AuCsICl2 (space group Fmmm); PBEsol; ⟨d_NN⟩ for I: 2.777 Å
(1 1 0) Nb2Ti3N5 surface (space group I4/mmm), 4.3 Å film; PBEsol; mean nearest-neighbor separation: 2.090 Å; slab thickness d between the centres of the outermost atoms: 2.388 Å; shortest interatomic distance d_min: 2.036 Å
AlGa2AsSb2 (space group Imm2); PBEsol (remark: without LO-TO splitting); highest Γ-point phonon frequency: 339 cm^-1
(0 1 0) AlAu surface (space group P21/m), 3.5 Å film; PET-OMat-S (machine-learned potential); surface energy σ: 0.84 J m⁻²
Ag3O4 (space group P21/c), (010) surface, 4.6 Å film; LDA; density of states N(E) averaged over approximately E_F ± 0.2 eV: 0.924 states/eV per atom
NbTaO5 (space group Pm), zirconium replacing tantalum, 1 in 4; PBE (remark: doubtful); total spin magnetic moment of the cell: 0.250 μB; maximum local spin moment: 0.024 μB
(1 1 0) B1 cesium chloride surface, 7.3 Å film; PBEsol; surface energy σ: 0.21 J m⁻²
SnSi2Ge3 (space group Imm2); HSE06; calculated minimum direct band gap: 1.147 eV
WSSe (space group P-3m1); MACE-MPA-0+D3(BJ) (machine-learned potential); average volume per atom: 18.9 A^3/atom
YInAlN3 (space group Imm2); PBE; average volume per atom: 12.2 A^3/atom
AlGa4PAs4 (space group Cm); PBEsol; shortest interatomic distance d_min: 2.362 Å
(10-10) In6As3SbP2 surface (space group P31m), 6.4 Å film; AM05; ionization potential (IP): 5.05 eV
(10-10) ε-tantalum nitride surface (space group P-62m), 10.6 Å film; MACE-MPA-0 (machine-learned potential); surface energy σ: 2.67 J m⁻²
LuAu2In (space group Fm-3m); AM05; density of states N(E) averaged over approximately E_F ± 0.4 eV: 0.371 states/eV per atom
Al2AsI (space group Cm); PBEsol+D3(BJ) (remark: doubtful: it includes the strain energy of another functional's geometry); heat of formation: -0.19 eV/atom
CoMoTa2 (space group Fm-3m); PBE; magnetic moment: 0.24 μB per atom
MnNb2, (0001) thin film, about 11 Å thick ({111} on the underlying cubic axes), with Ti for the outermost Nb; PBE; magnetic moment: 0.07 μB per atom
Ir9Ag2Cu (space group Pm); r²SCAN; density of states N(E) averaged over approximately E_F ± 0.4 eV: 0.947 states/eV per atom
(11-20) BiSb3 surface (space group R3m), 8.7 Å film; PET-OMAD-S (machine-learned potential); surface energy σ: 0.36 J m⁻²
(1 1 0) L10 CuNi surface, 3.5 Å film; PBEsol; surface energy σ: 2.22 J m⁻²
SnPt2S2Te3Se, sheet; LDA; heat of formation: -0.32 eV/atom
cubic CsO4Cl (space group F-43m), (110) surface, 8.6 Å film; PBE0@PBE (remark: doubtful: the cell's symmetry or starting geometry may have kept it from a lower structure); ionization potential (IP): 8.37 eV
ordered GaP0.5As0.5 (space group Cm); PBEsol; average volume per atom: 21.3 A^3/atom
NiPd, (110) thin film, about 9 Å thick ({100} on the underlying cubic axes), with Pt for the outermost Pd; r²SCAN; magnetic moment: 0.67 μB per atom